{"compound": "β-ZrF4(100) with one added ZrF4 unit", "system": "reaction Zr(OiPr)2* + 2 F* → ZrF2(OiPr)2(g) at the added Zr atom (originally bonded to 6 F), 1.54 nm² cell", "method": "r²SCAN+rVV10", "remark": "not checked against measurements; a state may be metastable", "energy change on desorption of the etch product [eV]": 2.80}
{"compound": "bixbyite-structure In2O3(111) fluorinated to 3.4 F per nm²", "system": "reaction InI3* → In vacancy + InI3(g) at a top In atom (originally bonded to 3 O and 3 F), 1.78 nm^2 surface supercell", "method": "rev-vdW-DF2//r²SCAN+rVV10", "remark": "not checked against measurements; a state may be metastable", "energy change on desorption of the etch product [eV]": 4.07}
{"compound": "fluorinated rutile SnO2 (110) facet with 9.3 × 10¹⁴ F atoms/cm²", "system": "reaction Sn(SCH3)3* + F* → Sn vacancy + SnF(SCH3)3(g) at a top Sn atom (originally bonded to 5 O and 1 F), 1.29 nm^2 surface supercell", "method": "r²SCAN+rVV10", "remark": "not checked against measurements; a state may be metastable; sensitive to the slab's thickness", "energy change on desorption of the etch product [eV]": 3.75}
{"compound": "amorphous form of HfOF2", "system": "reaction HfI2* + 2 F* → Hf vacancy + HfF2I2(g) at a top Hf atom (originally bonded to 6 F), 1.39 nm^2 surface supercell", "method": "ωB97M-V//r²SCAN+rVV10", "remark": "not checked against measurements; a state may be metastable; one site of one small amorphous model", "energy change on desorption of the etch product [eV]": 2.93}